Computed values

| formula | space group | case | theory | remark | result |
|---|---|---|---|---|---|
| Mg₂HgSe₃ | Cc, monoclinic | - | DFT-HSE06 | - | calculated band gap 2.16 eV |
| CaNi₂As₂ | I4/mmm, tetragonal | - | DFT-r2SCAN | - | ρ_calc 6.25 g cm⁻³; signed distance to the hull of all other phases (positive above) -20 meV/atom; crystal binding energy relative to isolated atoms 4.15 eV/atom; DOS at the Fermi level 0.46 per eV per atom |
| ZrMo₂O₈ | C2/m, monoclinic | interstitial Hf | the study of a defect in HSE06 (with r2SCAN+rVV10's lattice and size correction) | - | deepest defect transition level measured from the nearer of the VBM and CBM (HSE06) 1.49 eV |
| Pt₂CuAl | P4/mmm, tetragonal | (111) facet | DFT-r2SCAN | - | surface energy γ 1.71 J/m² |
| Dy2Ho2Ir3 | I213 | - | DFT-r2SCAN | - | heat of formation -0.87 eV/atom |
| Pd₃Te₄ | C2/m, monoclinic | interstitial C | DFT-r2SCAN | - | binding energy of a single interstitial C atom -4.04 eV; partial atomic volume of a single added C atom 20.2 Å3; difference in total cell magnetic moment (with minus without one interstitial C atom) 0.00 μ_B |
| Sr3Rh2O7 | Ccce | neutral O vacancy, O-rich | DFT-r2SCAN | - | energy of formation 2.51 eV |
| stannite-type CuZn₂InS₄ | - | - | DFT-r2SCAN | - | r2SCAN high-frequency relative permittivity 6.57 |
| MgCd₅ | P6̄2m, hexagonal | (0001) facet | RPBE | relaxed again to a volume 10% larger than its try's | H adsorption energy (RPBE) 0.65 eV |
| RbNdTe₂ | R3̄m, rhombohedral | - | DFT-HSE06 | 4f levels left out | calculated E_g^dir 2.69 eV; calculated E_g^SOC 1.61 eV |
| Pb₇CrZr₈O₂₄ | P1, triclinic | - | B3LYP | the magnetic order is undecided | net magnetic moment μ 0.10 μB per atom |
| Y₁₅CoO₁₆(O₂)₈ | Cm, monoclinic | - | DFT-r2SCAN | - | elastic shear modulus 56 GPa; tensile modulus 150 GPa |
| Mg₈Hg₃OsS₁₂ | P1, triclinic | - | DFT-r2SCAN | - | atomic volume 23.1 Å^3/atom |
| orthorhombic Lu₂W₃O₁₂ | - | - | an estimate of Ce³⁺'s light (r2SCAN+U ΔSCF and a learned potential's force constants) | - | estimated Stokes shift of the Ce³⁺ emission 0.71 eV; est. emission FWHM per band (Ce³⁺ doublet, 300 K) 379 meV |
| Cs₂HfSe₃ | Cmcm, orthorhombic | - | r2SCAN+rVV10 | - | net magnetic moment μ 0.00 μB per atom |
| Nb₂PtTe₆ | C2/m, monoclinic | - | optB86b-vdW | - | heat of formation -0.39 eV/atom |
| Zr7Co3 | P63mc | - | BEEF-vdW | - | heat of formation -0.23 eV/atom |
| VMnB₃ | Cmcm, orthorhombic | (010) facet | DFT-r2SCAN | on (010), O next to Mn, H to B and Mn | H₂O dissociation barrier relative to the adsorbed molecule at the r2SCAN level 0.86 eV; r2SCAN H₂O(g) dissociative chemisorption barrier 0.40 eV; DFT-r2SCAN transition-state energy for bond cleavage in H₂O 0.4 eV |
| BaZrGe3O9 | P-6c2 | - | DFT-r2SCAN | - | ρ_calc 4.47 g cm⁻³; signed distance to the hull of all other phases (positive above) 12 meV/atom; crystal binding energy relative to isolated atoms 5.69 eV/atom |
| WMoNiP₃ | C2/m, monoclinic | - | DFT-r2SCAN | - | elastic shear modulus 109 GPa; tensile modulus 278 GPa |
| MgPd₁₄Pt | P4/mmm, tetragonal | - | DFT-r2SCAN | - | elastic shear modulus 57 GPa; tensile modulus 155 GPa |
| CuCd₂GaSeS₃ | Cm, monoclinic | neutral Cu vacancy | DFT-r2SCAN | - | vacancy-induced Δμ_tot 0.00 μ_B |
| RhCu₂ | P3̄m1, trigonal | - | r2SCAN+rVV10 | the magnetic order is undecided | maximum local magnetic moment 0.28 μ_B; magnetisation μ_0M 0.00 T; Fermi-level spin polarization magnitude 0.00 %; energy of the lowest non-ferromagnetic order relative to the ferromagnetic state -1 meV per magnetic atom |
| Cu4CdSi2S7 | Cc | - | DFT-r2SCAN | - | ρ_calc 4.17 g cm⁻³; signed distance to the hull of all other phases (positive above) 15 meV/atom; crystal binding energy relative to isolated atoms 3.92 eV/atom |